| compound | case | theory | remark | result |
|---|---|---|---|---|
| amorphous SiO2 with a surface concentration of 1.4 free –OH sites/nm² | etch step (*O)2Si(OH)2 + H2O(g) → (*O)Si(OH)3 + *OH (H2O breaking the Si-O back bond; once the site has reacted with 1 H2O), at the silicon atom originally bound to oxygen at 1.61, 1.62, 1.63 and 1.63 Å, with the 1.63 Å bond being cleaved, 1.45 nm² slab model | HSE06-D3(BJ)//r2SCAN+rVV10 with a CCSD(T) cluster correction | not checked against measurements; one patch of a glass that a learned potential made; one site of one small amorphous model; the surface is metastable, as it has a lower form | E_ads = E(surface + reactant) − E(surface) − E(reactant) -0.57 eV; energy of the product state with respect to the non-interacting reactants -0.15 eV |
| Si(110) surface with each topmost Si atom bonded to one H atom | etch step (*Si)(*SiH)SiCl2 + HCl(g) → (*Si)SiCl3 + *SiH2 (HCl breaking the Si-Si chain bond; once the site has reacted with 1 HCl), 1.25 nm² slab model | rev-vdW-DF2//r2SCAN+rVV10 | not checked against measurements | E_ads = E(surface + reactant) − E(surface) − E(reactant) -0.24 eV |